elementary step SiF₄* + * → SiF₃* + F* on Mo(110) | optB88-vdW//rev-vdW-DF2 (remark: the same calculation in rev-vdW-DF2 missed its lab check; the saddle is mainly another motion than the bond's breaking) | activation energy from the adsorbed reactant: 0.18 eV | apparent activation barrier, referenced to the gas-phase reactant: -0.11 eV
gas-phase dissociation SnMe3(OPh) → SnMe2(OPh) + CH3 | ωB97M-V//ωB97X-D3(BJ) (remark: not checked against measurements) | bond dissociation energy (BDE) at 0 K: 2.95 eV